{"compound": "Mo (110), bare", "system": "reaction [C5H7O2]* + Mo(cht)(CO)3 → [C5H7O2]Mo(cht)(CO)2* + CO (Mo(cht)(CO)3 = tricarbonyl(cycloheptatriene)molybdenum) at a full inhibitor layer of acetylacetone (enol) (bound by Hacac → C5H7O2* + ½ H2; 3.3 per nm²), lateral cell area: 1.54 nm²", "method": "rev-vdW-DF2//r2SCAN+rVV10", "remark": "not checked against measurements", "ΔEr for forming the adsorbed products from the non-interacting reactants [eV]": 1.57, "reaction energy from the separated reactants to the separated products [eV]": 1.58}
{"compound": "amorphous HfO2 with 6.7 OH per nm²", "system": "reaction [C4H9O3P]H* + Hf(NEtMe)4 → [C4H9O3P]Hf(NEtMe)3* + HNEtMe (Hf(NEtMe)4 = tetrakis(ethylmethylamido)hafnium) at a full inhibitor layer of butylphosphonic acid (bound by BuPO3H2 + OH* → PC4H10O3* + H2O; 3.3 per nm²), less one molecule per cell,, 1.19 nm² cell", "method": "r2SCAN+rVV10", "remark": "not checked against measurements; one patch of a glass that a learned potential made; other bonds change too; the separated products may be too high", "reaction energy from the separated reactants to the separated products [eV]": -1.23}
{"compound": "amorphous SiO2 with 4.1 OH per nm²", "system": "reaction O-H* + (O)2SiH(NMe2)* → (O)3SiH* + HNMe2 (later ligand exchange; following O-H* + SiH(NMe2)3 → O-SiH(NMe2)2* + HNMe2 and then O-H* + O-SiH(NMe2)2* → (O)2SiH(NMe2)* + HNMe2; the grafted Si is bonded to two O of the surface), 1.45 nm² cell", "method": "ωB97M-V//r2SCAN+rVV10", "remark": "not checked against measurements; one patch of a glass that a learned potential made", "reaction energy to the separated products at the best site found [eV]": 1.04}
{"compound": "the reaction CCHCHCHCCH2CH2CO* + O* → CCHCHCHCCHCH2CO* + OH* on Rh(211)", "method": "rev-vdW-DF2", "remark": "not checked against measurements", "reaction energy with each species adsorbed separately [eV]": -0.55}
{"compound": "elementary step SiCl3F* + * → SiCl3* + F* on C54-TiSi2(111) with Si termination", "method": "r2SCAN+rVV10//rev-vdW-DF2", "remark": "not checked against measurements", "reaction energy with each species adsorbed separately [eV]": -0.20}
{"compound": "surface reaction Al(C2H5)2* + ScCl3* ⟶ Al(C2H5)2Cl* + ScCl2* on the Al/Sc-terminated Al3Sc(111) slab", "method": "r2SCAN+rVV10//rev-vdW-DF2", "remark": "this method puts whole depositions too far uphill", "reaction energy with each species adsorbed separately [eV]": 0.77}
{"compound": "Si(100)-(2×1) with Cl-Si-Si-Cl surface dimers (one Cl per dimer atom)", "system": "reaction Cl* + GeH4 → H* + GeH3Cl, lateral cell area: 1.18 nm²", "method": "r2SCAN+rVV10", "remark": "not checked against measurements", "ΔEr for forming the adsorbed products from the non-interacting reactants [eV]": 0.27, "reaction energy from the separated reactants to the separated products [eV]": 0.25}
{"compound": "Ru (0001), bare", "system": "reaction Ru(tmm)(CO)3 → Ru(tmm)(CO)2* + CO* (Ru(tmm)(CO)3 = tricarbonyl(trimethylenemethane)ruthenium) at a full inhibitor layer of hexanethiol (bound by HexSH → C6H13S* + ½ H2; 5.7 per nm²), less one molecule per cell,, lateral cell area: 1.57 nm²", "method": "r2SCAN+rVV10", "remark": "not checked against measurements; the inhibitors move aside, over an unknown barrier", "ΔEr for forming the adsorbed products from the non-interacting reactants [eV]": -1.12}
{"compound": "Ta(110) with a terrace Br coverage of 3.3 nm⁻²", "system": "etch step *TaBr3 + *Br → TaBr4(g) (the Ta is an adatom, and takes Br from the terrace), lateral cell area of 1.23 nm²", "method": "RPBE//r2SCAN+rVV10", "remark": "not checked against measurements; the open-shell product is less sure", "reaction energy to the separated products [eV]": 2.86, "product desorption energy from the most stable adsorption geometry found [eV]": 2.80}
{"compound": "H abstraction from adsorbed SiH2OC(CH3)(CHC(CH3)(O)), giving SiHOC(CH3)(CHC(CH3)(O))* + H*, on Co(0001)", "method": "optB88-vdW//rev-vdW-DF2", "remark": "not checked against measurements", "reaction energy with each species adsorbed separately [eV]": -0.16}
{"compound": "SiClCH2CHCH2(ads) → SiCH2CHCH2(ads) + Cl(ads) on Si-terminated IrSi(011) (axes b < a < c)", "method": "RPBE//rev-vdW-DF2", "remark": "not checked against measurements", "reaction energy with each species adsorbed separately [eV]": -0.44}
{"compound": "hydrogenated amorphous silicon nitride (SiN:H) with 20% H (modelled as Si44N62H26)", "system": "reaction Si-H + HF → Si-F + H2 of one molecule with one Si-H bond, lowest found in a search over such bonds", "method": "rev-vdW-DF2 on r2SCAN+rVV10 geometries", "remark": "the same calculation in r2SCAN+rVV10 missed its lab check on reaction energies; the glass is a bond-switching model", "ΔEr (free gas + empty glass → reacted glass + free gaseous byproduct, < 0 if favorable) [eV]": -1.56}
{"compound": "the reaction CH3OH* → CH3* + OH* on Al-terminated θ-CuAl2(001)", "method": "r2SCAN+rVV10//rev-vdW-DF2", "remark": "not checked against measurements", "reaction energy with each species adsorbed separately [eV]": -1.88}
{"compound": "the reaction cyclo[CH2CH2CH2CHCHCH]* → chd* + H* on W(110)", "system": "chd: 1,3-cyclohexadiene", "method": "rev-vdW-DF2", "remark": "not checked against measurements", "reaction energy with each species adsorbed separately [eV]": -0.52}
{"compound": "CCHO + O → CCO + OH reaction with all species adsorbed on Ir(211)", "method": "r2SCAN+rVV10//rev-vdW-DF2", "remark": "not checked against measurements", "reaction energy with each species adsorbed separately [eV]": 0.07}
{"compound": "a-Ta2O5 (4.7 OH/nm²) after the reaction O-H* + Ru(EtCp)2 → O-Ru(EtCp)* + EtCpH", "system": "reaction Ru(EtCp)* + H2 → RuH* + EtCpH, lateral cell area: 1.27 nm²", "method": "rev-vdW-DF2//r2SCAN+rVV10", "remark": "not checked against measurements; one patch of a glass that a learned potential made; the slab has a lower form", "energy of the separated products relative to the separated reactants, with surface annealing [eV]": 4.06}